GB diffusion of Te in the Σ5 (210)[001] symmetric tilt GB of fcc Ag / PBEsol (remark: the same calculation in r2SCAN missed its lab check) / segregation energy from its most stable site in bulk Ag (negative if bound): -0.64 eV
gaseous NiCl2(SMe2), name: dichloro(dimethyl sulfide)nickel / ωB97M-V//ωB97X-D3(BJ) (remark: a ground state's spin is unsure; spin-contaminated) / change in the cation's energy on relaxing from the neutral's geometry: -0.27 eV
hydroxylated m-HfO2(-111) (2.3 terminal OH and 2.3 μ-OH per nm²), band of the Hf-O stretch of OH bonded to Hf (mixed with the torsion of OH bonded to Hf; one mode per cell) at the reacting site before the step O-H* + SiMe3(NMe2) → O-SiMe3* + HNMe2, lateral cell size 1.3 nm² / PBEsol (remark: not checked against measurements) / infrared intensity (per cell, field normal to the surface): 31 km/mol
hexagonal titanium diboride (P6/mmm, No. 191), Ag interstitial migration / r2SCAN / Bader charge of Ag (at the transition state): -0.40 e / magnetic moment of Ag (at the transition state): 0.0 μB / relaxation volume (at the transition state): 25.8 Å³ / shortest Ag-B distance (at the transition state): 2.08 Å / shortest Ag-Ti distance (at the transition state): 2.13 Å
amorphous In-Ga-Zn oxide (In:Ga:Zn = 4:1:1), Ga atom (with a share of the trapped electrons; neighbours O at 1.84, 1.89 and 1.97 Å; nearest metal In at 2.71 Å; 2.24 Å from the defect) at an O vacancy holding one H (charge -1; as H on metal; the missing O was bonded to 2 In and 2 Ga; nearest metals Ga at 1.8 Å, Ga at 2.2 Å, In at 2.3 Å, In at 2.3 Å and Ga at 3.4 Å) / r2SCAN (remark: a learned potential made the glass; the structure isn't a minimum in HSE06; it may ionize in a larger cell; metals trap two of the electrons, and in HSE06 such forms are almost never as stable as charge +1) / gain of s electrons in the atom's sphere (relative to the same atom without the defect): 0.07
amorphous MoO3 (a proxy for native Mo oxide) versus amorphous SiO2 at OH coverages of 4.1 and 4.1 nm⁻² respectively, initial uptake of MoCl5 after the inhibitor 3-hexyne (100 Pa; a full layer wherever it stays), 10 Pa precursor partial pressure / transition-state theory on r²SCAN+rVV10 (no better than guessing on published processes) (remark: this method missed its lab check on sticking probabilities; first steps on ideal surfaces, not a film's selectivity; one patch of a glass that a learned potential made; the limits are for a further step that takes 1 s or no time; the slab has a lower form; this approach missed its lab check on selectivity; uptake on SiO2 may be too low; uptake on oxidised Mo is rough) / lower limit of log10 of the uptake rate on oxidised Mo over that on SiO2 (250 °C): -2.4 / lower limit of log10 of the uptake rate on oxidised Mo over that on SiO2 (400 °C): -2.6 / lower limit of log10 of the uptake rate on oxidised Mo over that on SiO2 (550 °C): -1.0 / upper limit of log10 of the uptake rate on oxidised Mo over that on SiO2 (250 °C): 1.0 / upper limit of log10 of the uptake rate on oxidised Mo over that on SiO2 (400 °C): 1.7 / upper limit of log10 of the uptake rate on oxidised Mo over that on SiO2 (550 °C): 1.5
amorphous In-Ga-Zn oxide (In:Ga:Zn = 5:1:3), Ga atom (with a share of the trapped electrons; neighbours O at 1.86, 1.91 and 1.94 Å; nearest metal Zn at 2.38 Å; 1.71 Å from the defect) at an O vacancy (charge 0; the missing O was bonded to 2 In, 1 Ga and 1 Zn; nearest metals Ga at 1.7 Å, Zn at 1.7 Å, In at 2.5 Å, In at 3.0 Å and Ga at 3.5 Å) / r2SCAN (remark: a learned potential made the glass) / gain of s electrons in the atom's sphere (relative to the same atom without the defect): 0.11
interstitial O in amorphous InGaZnO4 of low density (5.24 g/cm³), charge 0, as a peroxide ion, with O bonded to Zn at 2.11 Å, In at 2.21 Å, and O bonded to Ga at 1.90 Å, In at 2.25 Å / r2SCAN (remark: a learned potential made the glass) / O-O bond length: 1.498 Å / highest harmonic wavenumber of the defect's atoms, with the host held: 841 cm-1 / mean Bader charge of that O: -0.71 e
elementary step CH3C(CH2)(O)C(CH2)CH2* + * → CH3C(CH2)(O)C(CH)CH2* + H* on Ru(10-11) / harmonic transition-state theory on rev-vdW-DF2 (remark: this method missed its lab check on barriers) / log10 of the forward rate constant in s⁻¹ (200 °C): 8.8 / log10 of the forward rate constant in s⁻¹ (300 °C): 9.6 / log10 of the forward rate constant in s⁻¹ (400 °C): 10.1 / log10 of the backward rate constant in s⁻¹ (300 °C, per site at unit coverages): 6.1
Si(100)-(2×1), with one OH and one H on each dimer, and every OH on the same side of the row, band of the Hf-Cl stretch of Cl bonded to Hf (2 modes per cell) at the reacting site after the step O-H* + HfCl4 → O-HfCl3* + HCl, 1.2 nm² cell / r²SCAN+rVV10 (remark: the product may have lower forms) / mean length of the stretching bonds: 2.345 Å / Cartesian force constant between the bond's two atoms (along the bond): 13.1 eV/Å² / share of the named motion in the band: 79 %
Ru(EtCp)2 adsorbed on bare Ta(110), coverage 0.81 per nm², reacted: split into RuC14H17 (on Ta) and H (on Ta), 3 Ru-C and 1 C-H bonds opened / r²SCAN+rVV10 (remark: this method missed its lab check; other products may be lower) / reactive adsorption energy from the gas (negative if exothermic): -4.62 eV
alpha-quartz silica, substitutional Be impurity at the Si site (BeSi), using elemental reference phases for the atomic chemical potentials / r²SCAN with HSE06 band edges + a polaron self-interaction correction (remark: not checked against measurements) / formation energy with Fermi level in mid gap: 4.31 eV / most stable charge with Fermi level in mid gap: -1 e
F* on Ir(211) with 5.5 pre-adsorbed F* per nm², simulation cell of 1.09 nm² in the surface plane / RPBE//rev-vdW-DF2 (remark: the same calculation in rev-vdW-DF2 missed its lab check on clean surfaces) / adsorption energy (negative if bound): -2.99 eV / change in adsorption energy from the clean surface (positive if weaker): 0.80 eV
gaseous CoF4⁺, septet, cation of: cobalt tetrafluoride / ωB97M-V//ωB97X-D3(BJ) (remark: the quintet is spin-contaminated, so the true gap may differ much; a ground state's spin is unsure) / electronic energy of the quintet relative to the septet: 0.10 eV
H on O's site in a stack of amorphous HfO2 between Ti3AlC(001) electrodes, 1.8 Å from the electrode's outer plane at interface 1, at a site bonded to 1 Al + 2 Hf, 7.2×10¹³ per cm² / r2SCAN (remark: one site in one model) / number of Bader electrons that the electrode gains from the defect: 0.41 / length of the H atom's shortest bond, to Al: 1.92 Å / Bader charge of the H atom: -0.79 e
a single B adatom on bare θ-TaN(0001), ending in Ta / transition-state theory on r²SCAN+rVV10 with rev-vdW-DF2's prefactor (remark: this method missed its lab check on barriers; the program warned about an electronic state; the slab's magnetism may be an artefact) / rate per path of hopping in the easiest direction (25 °C): 0.91 s⁻¹ / rate per path of hopping in the easiest direction (100 °C): 390 s⁻¹ / rate per path of hopping in the easiest direction (250 °C): 390000 s⁻¹ / rate per path of hopping in the easiest direction (400 °C): 1.8e+07 s⁻¹
elementary step CCCHCHCHCHCHO* + * → CCCHCHCHCHCO* + H* on Cu(111) / r²SCAN+rVV10//rev-vdW-DF2 (remark: the same calculation in rev-vdW-DF2 missed its lab check) / activation barrier from the adsorbed reactant: 1.50 eV
solid In(C9H11F6N2O)(Me)2 (C9H11F6N2O has SMILES CN(C)CCN=C(C=C([O-])C(F)(F)F)C(F)(F)F), molecular crystal, sp. gr. P21/c, Z_prim = 4, one ordered configuration of the disordered crystal / rev-vdW-DF2 (remark: this method missed its lab check on differences between like compounds; melting and decomposition are ignored; this method overstates metal-organics' vapor pressures, on average over tenfold; this functional's sublimation energies depend on the pseudopotentials) / log10 of the vapor pressure in Pa (25 °C): -1.1 / log10 of the vapor pressure in Pa (50 °C): 0.3 / log10 of the vapor pressure in Pa (100 °C): 2.6 / log10 of the vapor pressure in Pa (150 °C): 4.2 / sublimation temperature at a vapor pressure of 1 Torr: 362 K
a-Al2O3 with a surface OH coverage of 7.2 per nm², reaction [C2H3O2]* + Mo(MeCp)(CO)2(NO) → [C2H3O2]Mo(MeCp)(CO)(NO)* + CO (Mo(MeCp)(CO)2(NO) = dicarbonyl(methylcyclopentadienyl)(nitrosyl)molybdenum) at a full inhibitor layer of acetic acid (bound by AcOH + OH* → C2H3O2* + H2O; 5.4 per nm²), less one molecule per cell,, cell footprint 1.11 nm², gas pressure set to 10 Pa / transition-state theory on ωB97M-V//r²SCAN+rVV10 (remark: not checked against measurements; an unconfirmed saddle; one patch of a glass that a learned potential made; the reference layer relaxed to a lower form; the slab has a lower form; with estimated vibrations) / log10 of the net rate per site in s⁻¹, ignoring competing reactions (150 °C): -12.4 / log10 of the net rate per site in s⁻¹, ignoring competing reactions (250 °C): -10.2 / log10 of the net rate per site in s⁻¹, ignoring competing reactions (350 °C): -8.7
one Ne atom on suspended graphene with a hexagonal hexavacancy whose 6 edge carbons are substituted with O / HSE06-D3(BJ) on r²SCAN+rVV10 geometries (remark: r2SCAN+rVV10 missed its lab check on the few such cases measured) / adsorption energy (in its physisorption well, negative if bound): -0.040 eV
otherwise clean Si(001)-2×1 with one P atom in the nearest like top site not bonded to the site, reaction H* + H* → H2(g) (recombinative desorption) at the two atoms of one dimer (Si-H and Si-H), 2.36 nm² slab cell / HSE06-D3(BJ)//r²SCAN+rVV10 (remark: not checked against measurements) / reaction energy (to the separated products): 2.10 eV / reaction energy (to the adsorbed products, before desorption): 2.01 eV / desorption energy of the gaseous product: 0.09 eV
HfN (Fm-3m), randomly placed H atoms on N sites, 2.9 per 100 lattice sites, or 6% of the N sites / PBEsol / density of states at the Fermi level: 0.31 states/(eV atom)
gaseous BaS, name: barium monosulfide / ωB97X-D3(BJ) / Hirshfeld charge on the Ba atom: 0.78 e / Hirshfeld charge on the S atom: -0.78 e
equilibrium in water between reactants [SbF5(OH)]⁻ + HF and products [SbF6]⁻ + H2O / ωB97M-V/SMD//B3LYP-D4 with no outer waters (remark: not checked against measurements, and ωB97M-V/SMD's mean absolute error on binding constants is 8.1 log units) / log10 of the equilibrium constant at 25 °C: 3.0 / standard Gibbs energy of reaction at 25 °C: -17.2 kJ/mol
substitutional Zn on the W site in freestanding 2H-WS2 monolayer / rev-vdW-DF2 (remark: a lower bound, as the guest's own compounds aren't counted; not checked against measurements) / formation energy when neutral (W-rich, with Zn from hcp Zn): 5.09 eV / formation energy when neutral (S-rich, with Zn from hcp Zn): 2.60 eV
transition-state structure for vapor-phase formation of Ti(OC6H5)Cl3 and HCl from TiCl4 and C6H5OH, singlet path; second reactant: a molecular model of a phenolic hydroxyl; surface modeled: an oxidised carbon mask, or a resist / ωB97X-D3(BJ) / H-Cl distance (forming bond): 1.49 Å / H-Cl Mayer bond order (forming bond): 0.58
a-Ta2O5 with a surface OH coverage of 4.7 per nm², reaction O-H* + MoO2Br2 → O-MoO2Br* + HBr, lateral cell area: 1.27 nm² / rev-vdW-DF2//r²SCAN+rVV10 (remark: r2SCAN+rVV10 missed its lab check on barriers; a lower path may exist; one patch of a glass that a learned potential made; the slab has a lower form) / transition-state energy (relative to the separated reactants): -0.77 eV
a-In–Ga–Zn–O with cation ratio In:Ga:Zn = 3:1:1, In atom (neighbours O at 2.00, 2.05, 2.08 and 2.14 Å; nearest metal Zn at 2.86 Å; 2.61 Å from the defect) at interstitial H (charge +1; as a hydroxyl; nearest metals In at 2.6 Å, In at 2.7 Å, In at 2.8 Å, Ga at 2.8 Å and In at 3.0 Å) / LAK ΔSCF on r²SCAN geometries (remark: not checked against measurements; a learned potential made the glass; without the cell's charged background, about 0.2 eV higher per unit of positive charge) / core-level In 3d binding-energy shift (relative to its element's mean in the defect-free film): 0.36 eV
silicon nitride, Si PKA, β-Si3N4 lattice, 182 atoms, T = 0 K, one run, 22.6 eV primary knock-on atom with 4 bonds to N, launched about 3° from directly towards one bond partner, at 3° to the vector to a bonded neighbour and 90° to c, aimed to pass 0.1 Å from the N atom 1.7 Å ahead / RPBE on r²SCAN geometries (remark: not checked against measurements) / energy stored in the relaxed damage: 8.95 eV
second intermediate in the aqueous cleavage of the Ga-O bond of Ga(OH)2(H2O)-OZn(OH)(H2O)2 (a cluster model of an oxide of In, Ga, Zn or Sn, such as IGZO or ITO) by oxalic acid, 3 further explicit waters, etchant at 1 mol/L, a path on which the metal first binds the new group; at this point: with the bond whole and a new group other than water on the metal / ωB97M-V/SMD//B3LYP-D4 / Ga-O Wiberg bond order (bond to the leaving group): 0.49 / intrinsic atomic orbital charge on the central Ga: 1.31 e / intrinsic atomic orbital charge on the leaving O: -0.99 e
*CHCHCHCHCHCH2CHC → *CHCHCHCHCHCHCHC + *H on theta-CuAl2(001) (Al-terminated) / RPBE//rev-vdW-DF2 / activation barrier from the adsorbed reactant: 1.04 eV
elementary step BHF2* + * → BHF* + F* on Mo(111) / optB88-vdW//rev-vdW-DF2 (remark: not checked against measurements) / reaction energy (each species adsorbed separately): -0.22 eV